{"compound": "low-density non-crystalline InGaZnO₄ (mass density 4.75 g/cm³)", "system": "O atom (bonded to 2 Ga and 1 Zn; 3.24 Å from the defect) at interstitial H (charge +1; as a hydroxyl; nearest metals Zn at 2.6 Å, In at 2.6 Å, In at 2.7 Å, Ga at 3.3 Å and Ga at 3.6 Å)", "method": "HSE06 on r²SCAN geometries", "remark": "such values missed their lab check; a learned potential made the glass; includes a lasting rearrangement of the glass", "¹⁷O quadrupolar coupling constant C_Q [MHz]": 6.05}